DFT results

At the transition-state theory on r²SCAN+rVV10 with PBEsol's prefactor level, an individual N atom on the (10-10) surface of Ru (remark: this method missed its lab check on barriers; the slab's magnetism may be an artefact) shows a per-path rate constant for hopping in the lowest-barrier direction at 25 °C of 84 s⁻¹, a per-path rate constant for hopping in the lowest-barrier direction at 100 °C of 14000 s⁻¹, a per-path rate constant for hopping in the lowest-barrier direction at 250 °C of 4.9e+06 s⁻¹ and a per-path rate constant for hopping in the lowest-barrier direction at 400 °C of 1.3e+08 s⁻¹.
At the transition-state theory on rev-vdW-DF2 level, a single Ni adatom on monolayer h-BN under 1.5% of biaxial tension (remark: the same calculation in r2SCAN+rVV10 missed its lab check on barriers; the prefactor is assumed, and may be tenfold off) shows a per-path rate constant for hopping in the lowest-barrier direction at 25 °C of 1.3e+06 s⁻¹, a per-path rate constant for hopping in the lowest-barrier direction at 100 °C of 3.6e+07 s⁻¹, a per-path rate constant for hopping in the lowest-barrier direction at 250 °C of 1.7e+09 s⁻¹ and a per-path rate constant for hopping in the lowest-barrier direction at 400 °C of 1.5e+10 s⁻¹.
According to transition-state theory on r²SCAN+rVV10, a single Mn adatom on W(110) with both in-plane lattice constants reduced by 3% (remark: not checked against measurements) has a per-path rate constant for hopping in the lowest-barrier direction at 25 °C of 5.5e+06 s⁻¹, a per-path rate constant for hopping in the lowest-barrier direction at 100 °C of 7.5e+07 s⁻¹, a per-path rate constant for hopping in the lowest-barrier direction at 250 °C of 1.5e+09 s⁻¹ and a per-path rate constant for hopping in the lowest-barrier direction at 400 °C of 7.8e+09 s⁻¹.
At the transition-state theory on r²SCAN+rVV10 level, an individual Mn atom on the (111) surface of Pt (remark: this method missed its lab check on barriers) shows a per-path rate constant for hopping in the lowest-barrier direction at 25 °C of 5.9e+09 s⁻¹, a per-path rate constant for hopping in the lowest-barrier direction at 100 °C of 2e+10 s⁻¹ and a per-path rate constant for hopping in the lowest-barrier direction at 250 °C of 8e+10 s⁻¹.
At the transition-state theory on PBEsol with r²SCAN+rVV10's prefactor level, an individual Sn atom on the (100) surface of Cu (remark: the same calculation in r2SCAN+rVV10 missed its lab check on barriers) shows a per-path rate constant for hopping in the lowest-barrier direction at 25 °C of 10000 s⁻¹, a per-path rate constant for hopping in the lowest-barrier direction at 100 °C of 490000 s⁻¹, a per-path rate constant for hopping in the lowest-barrier direction at 250 °C of 4.1e+07 s⁻¹ and a per-path rate constant for hopping in the lowest-barrier direction at 400 °C of 4.7e+08 s⁻¹.
At the transition-state theory on PBEsol with r²SCAN+rVV10's prefactor level, a single Na adatom on Rh(100) (remark: the same calculation in r2SCAN+rVV10 missed its lab check on barriers) shows a per-path rate constant for hopping in the lowest-barrier direction at 25 °C of 2.1e+10 s⁻¹ and a per-path rate constant for hopping in the lowest-barrier direction at 100 °C of 5.3e+10 s⁻¹.